{"formula": "interstitial H atom near the interface of Al2O3 with GaN(0001)", "case": "defect 1.3 Å deep in GaN from interface 1, gallium face (0001) in contact with Al2O3, attached to 1 N when its charge is +1 and 1 Ga when it is -1", "xc": "HISS", "remark": "one site in one model; its depth differs with its charge; the same calculation in HSE06 missed its lab check", "transition level above valence band of GaN (+1/-1) [eV]": 3.05}
{"formula": "an O vacancy near the interface of SiO2 on the polar faces of GaN", "case": "4.1 Å into the amorphous SiO2 from interface 2, the N face, (000-1), of GaN against SiO2, at a site bonded to 2 Si", "xc": "DFT (r2SCAN)", "remark": "one site in one model; the same calculation in HSE06 missed its lab check", "transition level above valence band of GaN (+2/0) [eV]": 0.36}
{"formula": "N vacancy close to the Si3N4/GaN interface for the two polar orientations of GaN", "case": "interface 2: N-polar GaN(000-1) against Si3N4, site 3.3 Å into GaN with 4 Ga neighbours", "xc": "HISS", "remark": "one site in one model; the same calculation in HSE06 missed its lab check", "transition level above valence band of GaN (+3/+1) [eV]": 1.05, "transition level above valence band of GaN (+1/0) [eV]": 3.40, "transition level above valence band of GaN (0/-1) [eV]": 3.48}
{"formula": "H interstitial near the interface of fully strained Al0.25Ga0.75N on GaN(0001)", "case": "0.1 Å into the Al0.25Ga0.75N from interface 2, the N face, (000-1), of GaN against Al0.25Ga0.75N, bonded to 1 Ga + 1 N at charge +1, bonded to 1 Al + 2 Ga at charge -1", "xc": "TASK", "remark": "one site in one model; one charge is only metastable; its depth differs with its charge; the same calculation in HSE06 missed its lab check", "transition level above valence band of GaN (+1/0) [eV]": 3.29}